Computed values

Compound	Space group	System	Theory	Remark	Result
MgZnSe2	P3m1	neutral V_Zn (site 2 of 3), 36-atom host supercell	r²SCAN	-	average nearest-neighbor outward relaxation at the defect site -0.002 Å; greatest distance moved by any host atom 0.058 Å
Ti5MoC4Si2	P3m1	neutral Ti_Mo, 48-atom host supercell	r²SCAN	-	average nearest-neighbor outward relaxation at the defect site -0.010 Å; greatest distance moved by any host atom 0.033 Å
Sc4InGa3N8	P3m1	neutral V_Ga (site 2 of 3), 48-atom host supercell	r²SCAN	doubtful: the cells may differ in a second way, such as a distortion that only some of them made, so their differences needn't come from the stated change	average nearest-neighbor outward relaxation at the defect site 1.358 Å
Sc2ZnSnN4	Pm	neutral V_N (next to 3 Sc and 1 Sn), 32-atom host supercell	r²SCAN	-	average nearest-neighbor outward relaxation at the defect site -0.031 Å; greatest distance moved by any host atom 0.165 Å
ZrVMn4	F-43m	neutral antisite vanadium on the Mn sublattice, 24-atom host supercell	GGA-PBEsol	-	average nearest-neighbor outward relaxation at the defect site 0.023 Å; greatest distance moved by any host atom 0.031 Å
HfTa2Nb2C5	C2/m	neutral V_C (next to 1 Hf, 3 Nb and 2 Ta), 30-atom host supercell	r²SCAN	-	average nearest-neighbor outward relaxation at the defect site 0.096 Å; greatest distance moved by any host atom 0.111 Å
BaSr3S4	P4/mmm	neutral V_S (next to 6 Sr), 32-atom host supercell	r²SCAN	-	average nearest-neighbor outward relaxation at the defect site 0.013 Å; greatest distance moved by any host atom 0.019 Å
SrPt3P	Pm	neutral Sr-on-Pt antisite (12-fold site), 30-atom cell	r²SCAN	doubtful: a label or description may not fit the structure that was computed	average nearest-neighbor outward relaxation at the defect site 0.264 Å